Simulation summary

With LAK on r2SCAN geometries, we obtain for a Zn atom (bonded to 4 O at 1.89 to 2.04 Å) in amorphous InGaZnO_x (In/Ga/Zn molar ratio 1/1/4) (quenched sample no. 3, free of defects) (remark: such values missed their lab check; a learned potential made the glass) a ⁶⁷Zn C_Q of -25.1 MHz.
With LAK on r2SCAN geometries, we obtain for a Zn atom (bonded to 4 O; 2.25 Å from the defect) at interstitial H (charge +1; as a hydroxyl; nearest metals Zn at 2.2 Å, Zn at 2.3 Å, In at 2.4 Å, Zn at 2.8 Å and In at 2.9 Å) in amorphous In-Zn oxide (In:Zn = 1:1) (remark: such values missed their lab check; a learned potential made the glass) a ⁶⁷Zn C_Q of 18.1 MHz.
With r2SCAN, we obtain for a Zn atom (neighbours O at 1.92 and 1.93 Å; H at 1.64 and 1.65 Å; nearest metal In at 2.85 Å; 1.54 Å from the defect) at an O vacancy holding two H (charge 0; as two H on metals; the missing O was bonded to 1 In, 1 Ga and 1 Zn; nearest metals Zn at 1.5 Å, Ga at 2.0 Å, In at 2.2 Å, Ga at 2.8 Å and Zn at 3.7 Å) in amorphous InGaZnO_x (In/Ga/Zn molar ratio 2/1/1) (remark: such values missed their lab check; a learned potential made the glass; the sign means little, as η is near 1) a ⁶⁷Zn C_Q of 20.3 MHz and a η_Q of 0.99.
Calculations on a Zn atom (bonded to 4 O; 3.78 Å from the defect) at interstitial H (charge -1; as H on metal; nearest metals Zn at 1.7 Å, In at 2.0 Å, Ga at 2.4 Å, Zn at 3.0 Å and Ga at 3.1 Å) in melt-quenched amorphous InGaZnO4 (quench rate 3 K/ps) with LAK on r2SCAN geometries (remark: such values missed their lab check; a learned potential made the glass; usually not the lowest form at this charge) yield a ⁶⁷Zn C_Q of 46.4 MHz.